| compound | space group | functional | remark | formation energy [eV per atom] |
|---|---|---|---|---|
| In₂CS | P3m1, No. 156 | PBE | - | 0.23 |
| HfTaVTe6 | P3m1 | optB88-vdW | doubtful: it includes the strain energy of another functional's geometry | -0.41 |
| Hf3Zr2N5 | R-3m | PBEsol | doubtful: it includes the strain energy of another functional's geometry | -2.19 |
| InGa4AlSb6 | Cm | r2SCAN+rVV10 | doubtful: it includes the strain energy of another functional's geometry | -0.19 |
| ZrSi2N4 | R3m | PET-OMAD-S (machine-learned potential) | - | -1.05 |
| Ru3PtIrSi5 | P4mm | optB86b-vdW | doubtful: it includes the strain energy of another functional's geometry | -0.43 |
| IrSrBaO₄ | I4mm, No. 107 | PBE | doubtful: it includes the strain energy of another functional's geometry | -1.87 |
| Zn₂SeTe | Pmn2₁, No. 31 | SevenNet-0 (machine-learned potential) | - | -0.59 |
| SnCd₇ | P4/mmm, No. 123 | PBEsol | - | 0.03 |
| SrAl2ZrO6 | I-42m | LDA | doubtful: it includes the strain energy of another functional's geometry | -3.41 |
| ZnHgSe₂ | P3m1, No. 156 | LDA | doubtful: it includes the strain energy of another functional's geometry | -0.40 |
| DyMnSi | Pnma | PBE | - | -0.54 |
| Ni₃PtCo₃Fe | P4̄m2, No. 115 | TPSS | doubtful: it includes the strain energy of another functional's geometry | -0.04 |
| Pd₃PbTe₄ | Pmmm, No. 47 | PBEsol | doubtful: it includes the strain energy of another functional's geometry | -0.12 |
| FeRbSiO₄ | Pna2₁, No. 33 | PBE+U | - | -2.51 |
| LaCa₂ | Fd3̄m, No. 227 | PET-OMAD-S (machine-learned potential) | - | 0.31 |